compound	system	theory	remark	net Al loading per cycle at T = 400 °C [atoms/nm²]	net Ti loading per cycle at T = 400 °C [atoms/nm²]
thermal ALD of TiAl on Al-terminated γ-TiAl(110) from TiF4, then Al(CH3)3, then H2	doses: 10 Pa for 2 s then 100 Pa for 10 s then 100 Pa for 10 s, with 5 s purges	a mean-field microkinetic model on r2SCAN+rVV10//rev-vdW-DF2 (worse than guessing on published processes)	this model missed its lab check; saturation is unsure, as dense layers rebuild the surface; the slab's lower magnetic state isn't used; growth, off the film's composition, with solid C favoured; the co-reactant alone keeps depositing its own metal; the outcome rests on a by-product's vapour pressure, which is very unsure	3.3	0.15